DFT results

cubic Y2O3 (Ia-3), Hf on Y's site next to a vacancy of Y, charge -1, spin 1/2, on the Y site with 6 O at a mean 2.28 Å and the Y site with 6 O at a mean 2.28 Å, about C1 symmetry, nucleus: Y with 6 O at 2.11 to 2.40 Å, 2.4 Å from the atom with the most spin / HSE (remark: this charge is never the stable one; the isotropic part lacks core polarization) / isotropic ⁸⁹Y hyperfine coupling a 5.27 MHz / axial ⁸⁹Y hyperfine coupling b (A∥ = a + 2b) -0.68 MHz
a-In-Ga-O (cation ratio In:Ga = 2:1), O atom (bonded to 4 In; 2.97 Å from the defect) at an O vacancy holding one H (charge -1; as H on metal; the missing O was bonded to 2 In and 1 Ga; nearest metals Ga at 1.6 Å, In at 1.9 Å, In at 2.4 Å, In at 3.1 Å and Ga at 3.1 Å) / r²SCAN (remark: such values missed their lab check; a learned potential made the glass; metals trap two of the electrons, and in HSE06 such forms are almost never as stable as charge +1) / quadrupole coupling C_Q of ¹⁷O 2.46 MHz / field-gradient asymmetry η 0.31
conversion of adsorbed CpRh(cod) plus adsorbed O into adsorbed CpRh(cyclo[CCH₂CH₂CHCHCH₂CH₂CH]) plus adsorbed OH on rhodium (100), cod: 1,5-cyclooctadiene / harmonic transition-state theory on RPBE//rev-vdW-DF2 / log10 of the forward rate constant in s⁻¹ (200 °C, per site at unit coverages) -4.0 / log10 of the forward rate constant in s⁻¹ (300 °C, per site at unit coverages) -1.1 / log10 of the forward rate constant in s⁻¹ (400 °C, per site at unit coverages) 1.0
ordered ZnSe₀.₂₅S₀.₇₅ (P-43m), P atom occupying a S lattice site (P(S)), alloy with an ordered atomic arrangement / HSE (remark: not checked against measurements) / highest stable charge 1 e / lowest stable charge -1 e
inward sulfur diffusion at Al₃Ta(110) (Al-terminated), 1.4 sulfur atoms per square nanometre, from its most stable site on the surface to its most stable site 2.15 to 5 Å down / BEEF-vdW on rescaled rev-vdW-DF2 geometries (remark: not checked against measurements; the saddle leads to a state with a displaced host atom) / overall barrier (without zero-point energy) 6.32 eV
(101)-oriented alpha-cristobalite SiO₂ with 4.9 Q3 Si-OH surface sites per nm², band of the O-H stretch of weakly hydrogen-bonded OH bonded to Si (one mode per cell) at the reacting site before the step Ge-O-H* + Hf(NMe2)4 → Ge-O-Hf(NMe2)3* + HNMe2 (earlier: GeCl4 binds at O-H and loses Cl as HCl, then H2O replaces the grafted group's Cl with OH, releasing HCl (three times)), computational cell 1.6 nm² in area / GGA-PBEsol (remark: not checked against measurements; rough, from few k-points) / infrared intensity (per cell, summed over both in-plane directions) 320 km/mol
zinc blende Ge₀.₅Si₀.₅, In atom occupying a Ge lattice site (In(Ge)), ordered approximant, net defect charge -1 e / HSE06 (partly with r2SCAN force constants) + T-matrix (remark: not checked against measurements; the real, disordered material conducts heat much less well) / lowest resonant phonon-scattering frequency (sharp or broad, from the scattering phase shifts) 2.4 THz
La₂Si₂O₇ (amorphous), reaction Si-O + NH3 → Si-NH2 + H-O of one molecule with one Si-O bond, at a representative 1.71 Å Si–O bond, with the attacked Si coordinated by 4 O, and the leaving O by 2 Si and 1 La at 88° and 127° to that bond / r2SCAN+rVV10 (remark: this method missed its lab check on reaction energies; a learned potential made the glass; other bonds change too; the search is unsure in glasses with a metal; includes a lasting rearrangement of the glass) / free energy of reaction (each gas at 1 bar, 25 °C) 1.63 eV / free energy of reaction (each gas at 1 bar, 400 °C) 2.29 eV / free energy of reaction (each gas at 1 bar, 900 °C) 3.13 eV
hydroxylated (-111) surface of monoclinic ZrO₂ with 4.5 bridging OH groups per nm², surface O atom (bonded to H and Zr; accepting an H bond from O; 0.3 Å above the adsorbate-free surface's top heavy atom) beside intact adsorbed H2O, surface coverage 0.75 nm⁻² / r2SCAN on r2SCAN+rVV10 geometries (remark: a bond of the surface opens) / Bader charge of O (ground state) -1.29 e / Bader charge of O (with the core hole, counting its charge) -0.80 e
beta-Si3N4 (P63/m), Ir on Si's site, charge -2, spin 1/2, about C1 symmetry, nucleus: Si with 4 N at 1.64 to 1.76 Å, 3.14 Å from the atom with the most spin / PBEsol on HSE06 geometries (remark: the ground state is unsure) / net spin on the atom (in its Voronoi cell) 0.009 electrons
the reaction cyclo[CH(SiCl)CHCHCHCH]* → (Cp)* + SiCl* on Si/Ti-terminated Ti5Si3(0001) / RPBE//rev-vdW-DF2 (remark: the program warned about an electronic state; only an estimate, as no saddle converged) / activation barrier from the adsorbed reactant 0.01 eV
Au at the [1-10] Σ11 (332) symmetric tilt grain boundary in bcc Mo, 0.93 nm² per solute atom / r²SCAN (remark: only its sign was checked against measurements) / Rice-Wang change in the work of separation per solute atom (negative if embrittling) (solute at its most stable site on either fracture surface) -0.74 eV / change in the work of separation per area (solute at its most stable site on either fracture surface) -0.13 J/m²
Ge(110) surface with H termination, neutral N atom on Ge's site, slab model with a 1.36 nm² lateral cell / HSE06-D3(BJ)//r2SCAN+rVV10 (remark: r2SCAN+rVV10 missed its lab check) / segregation energy from the sixth atomic layer to the third atomic layer (negative if favourable) -0.10 eV / segregation energy from the sixth atomic layer to the fourth atomic layer (negative if favourable) -0.04 eV / segregation energy from the sixth atomic layer to the top atomic layer, with that site's H gone to the gas as ½ H2 (negative if favourable) -1.84 eV
Si(111) with chlorine termination, reaction PH3(g) + Cl* → PH2* + HCl(g) (exchange with a surface group; the two bonds swap partners) at a surface Si atom, simulation box cross-sectional area: 1.15 nm2 / rev-vdW-DF2//r2SCAN+rVV10 (remark: not checked against measurements) / adsorption energy before reaction (negative if bound) -0.15 eV / reaction energy (from the separated reactants to the separated products) 0.43 eV
HfZrO4 (Pc), Co on Hf's site, polar orthorhombic phase, Hf and Zr in alternate (001) planes, charge -3, spin 1, about C1 symmetry, nucleus: Hf with 8 O at 2.03 to 2.88 Å, 4.7 Å from the atom with the most spin / HSE (remark: hardly checked against measurements for such a metal; the isotropic part lacks core polarization) / principal ¹⁷⁷Hf hyperfine value (smallest in size) -0.63 MHz / principal ¹⁷⁷Hf hyperfine value (middle in size) -0.73 MHz / principal ¹⁷⁷Hf hyperfine value (largest in size) -0.77 MHz
surface reaction SiHCl₃* → SiCl₃* + H* on NiSi (111), Ni/Si-terminated, carrying 1.9 EtCp per nm² beforehand, slab area 1.54 × 10⁻¹⁴ cm² per cell / rev-vdW-DF2 (remark: the saddle is mainly another motion than the bond's breaking) / Si-H distance in the transition state (breaking bond) 1.55 Å / magnitude of the transition state's imaginary frequency (rigid slab) 86 cm-1 / net Bader charge on the adsorbate in the transition state -0.14 e / zero-point correction to the forward barrier -0.03 eV
V_O + S near the interface of a-SiO₂ on a-InGaZnO₄, 3.3 Å into the a-InGaZnO₄ from interface 1 / HISS (remark: one site in one model; includes a wider rearrangement of the stack; a lower structure may be missing; not checked against measurements) / binding energy (positive if bound) relative to a free S atom (charge +2 before and after) 1.48 eV
cubic indium(III) arsenide (F-43m), Br incorporated on the As sublattice, charge +2, defect conc. 1E20 cm-3, w/o free-carrier scattering / r2SCAN + T-matrix and Boltzmann transport (remark: this method missed its lab check on dopants that give free carriers; the defect's scattering is probably a little low; the host's gap nearly or wholly closes in this functional) / lattice thermal conductivity at 200 K 17.6 W/(m K) / lattice thermal conductivity at 400 K 10.0 W/(m K) / lattice thermal conductivity at 600 K 6.93 W/(m K)
TS of the ligand exchange MoO₂(CH₃)Br(g) + Al(CH₃)₃(g) → MoO₂(CH₃)₂(g) + Al(CH₃)₂Br(g), along the singlet reaction coordinate / ωB97X-D3(BJ) / Al-Br distance (forming bond) 4.03 Å / Al-Br Mayer bond order (forming bond) 0.00
an O vacancy near the interface of amorphous SiO2 on β-Ga2O3(-201), 6.1 Å into the β-Ga2O3 from interface 2, at a site bonded to 4 Ga / HISS (remark: one site in one model; not converged with the cell's size; an unsure charge correction; the same calculation in HSE06 missed its lab check) / effective correlation energy U (charge +1) -0.79 eV
α-Ge, substitutional Mn (Mn(Ge)), at the measured lattice, charge -1, spin 2, about Cs symmetry, nucleus: Ge with 3 Ge at 2.43 to 2.45 Å and 1 Mn at 2.50 Å, 2.5 Å from the atom with the most spin / HSE (remark: the isotropic part lacks core polarization) / isotropic ⁷³Ge hyperfine coupling a 13.0 MHz / axial ⁷³Ge hyperfine coupling b (A∥ = a + 2b) 2.99 MHz
adsorbate-free Re(0001) surface, ordered monolayer of the carboxylic acid C5H10O2 (R-COOH → RCOO* + ½ H2, R = butyl), 2-molecule cell, 4.36 molecules/nm² / optB88-vdW on rev-vdW-DF2 geometries (remark: this kind of calculation missed its lab check; such changes were mostly too negative; noisy by about 0.05 eV) / change in work function on coating -1.49 eV
gas-phase reaction HfCpCl3 + cyclo[OSiH2OSiH2OSiH2OSiH2] → Hf(OSiH2OSiH2OSiH2OSiH2(cyclo[CHCHCHCHCH]))Cl3, second reactant: a molecular model of a siloxane ring of four Si; surface modeled: silica / ωB97X-D3(BJ) (remark: another of the model's groups binds in the highest saddle, which may lie too low) / zero-point contribution to the activation enthalpy (from separated reactants, singlet path) 2.5 kJ/mol
a-In-Zn-O (cation ratio In:Zn = 1:5), O atom (of those within 4 Å) whose 1s level changes most at an O vacancy holding one H (charge +1) / r²SCAN (remark: such values missed their lab check; a learned potential made the glass; some sites include a lasting rearrangement of the glass) / size of the quadrupole coupling C_Q of ¹⁷O (mean over the 5 sites where it's bonded to 4 Zn) 2.39 MHz